Within WC, MgLaCuGa₂ [I-4m2] (remark: doubtful: it includes the strain energy of another functional's geometry) is found to have a formation energy of -0.40 eV/atom.

Within DFT (LDA), Sn2SeSTe2 [Pm] is found to have a computed band gap of 0.00 eV.

Within rev-vdW-DF2, V_{Se}⁰ in ordered WSe₀.₅Te₁.₅ [P-6m2] (48 atoms per supercell) is found to have a computed gap between filled and empty levels of 0.055 eV.

Within hybrid DFT (HSE06), a (100)-oriented surface of Ba₂HfSe₄ [I4/mmm] (10.2 Å slab) is found to have an electron affinity of 3.01 eV.